Calculations on MoH2(ads) on Si-terminated MoSi2(112), tetragonal phase with rev-vdW-DF2 yield a nearest surface Si distance from adsorbate Mo of 2.40 Å, a shortest Mo-Mo bond length at the adsorbate/surface interface of 3.22 Å, a nearest surface Si distance from adsorbate H of 1.72 Å and a length of the longest Mo-H bond within the adsorbed species of 1.93 Å.